Computed values

Q: What does SCAN give for Au6In2SnSb (P-6m2, no. 187) (remark: doubtful: it includes the strain energy of another functional's geometry)?
A: The formation energy is -0.04 eV per atom.

Q: What does SCAN give for LaYSi2O7 (C2/c) (C2 order with 33% unlike pairs) (remark: doubtful: it includes the strain energy of another functional's geometry)?
A: The formation energy is -3.54 eV per atom.

Task: estimate the RPA@r2SCAN result for AlInS2 (R-3m, no. 166).
Answer: formation energy -1.03 eV per atom

Q: What does r2SCAN-L give for PbSnMgSe3 (Imm2, no. 44) (remark: doubtful: it includes the strain energy of another functional's geometry)?
A: The formation energy is -0.77 eV per atom.

Task: estimate the r²SCAN result for Ca2GeS3 (C2/c, no. 15).
Answer: formation energy -1.67 eV per atom

Task: estimate the PBEsol result for Rh3Te4 (C2/m, no. 12).
Answer: formation energy -0.41 eV per atom

Task: estimate the LDA result for Ti2Au4Cd3 (P-3m1) (remark: doubtful: it includes the strain energy of another functional's geometry).
Answer: formation energy -0.26 eV per atom

Q: What does r2SCAN+D3(BJ) give for C2F6Br5SeTa (Cmc21, no. 36)?
A: The formation energy is -1.40 eV per atom.

Q: What does WC give for LaAu4Al3 (P4/mmm, no. 123) (remark: doubtful: it includes the strain energy of another functional's geometry)?
A: The formation energy is -0.55 eV per atom.

Q: What does PBEsol give for Rb3TaSe3Te (Cmc21)?
A: The formation energy is -0.99 eV per atom.

Task: estimate the HSE06 result for BaCd3O4 (Cmmm) (remark: doubtful: it includes the strain energy of another functional's geometry).
Answer: formation energy -1.36 eV per atom

Task: estimate the rMS-RPBEl result for Cd5Zn2Se3Te4 (R3m) (remark: doubtful: it includes the strain energy of another functional's geometry).
Answer: formation energy -0.48 eV per atom

Q: What does HSE06 give for MgAg2SnS4 (P-42m) (remark: doubtful: it includes the strain energy of another functional's geometry)?
A: The formation energy is -0.63 eV per atom.

Task: estimate the PET-MAD-S 1.6 (machine-learned potential) result for Rb2SeI6 (Fm-3m, no. 225).
Answer: formation energy -0.94 eV per atom

Task: estimate the N12 result for CsPbBr3 (Cmcm, no. 63).
Answer: formation energy -1.27 eV per atom

Task: estimate the HSE06 result for RhRu5 (Cmmm, no. 65).
Answer: formation energy 0.11 eV per atom

Task: estimate the PBEsol result for ZrIr3B (Pm-3m, no. 221).
Answer: formation energy -0.56 eV per atom

Task: estimate the AM05 result for Ba2Pd4AuP3 (P-4m2, no. 115).
Answer: formation energy -0.68 eV per atom

Q: What does TM give for AgInSeTe (R3m, no. 160)?
A: The formation energy is -0.15 eV per atom.

Task: estimate the MS2 result for Rb2FeO4 (Cmcm, no. 63) (FM) (remark: doubtful: it includes the strain energy of another functional's geometry).
Answer: formation energy -1.51 eV per atom

Q: What does PBEsol give for In3Ga4AlAs8 (Pm, no. 6)?
A: The formation energy is -0.25 eV per atom.

Q: What does SevenNet-l3i5 (machine-learned potential) give for Mg7Se6Te (R3m, no. 160)?
A: The formation energy is -1.19 eV per atom.

Task: estimate the SevenNet-l3i5 (machine-learned potential) result for Y2Pt2In (P4/mbm, no. 127).
Answer: formation energy -1.11 eV per atom

Q: What does r²SCAN give for InGeP (R3m)?
A: The formation energy is 0.08 eV per atom.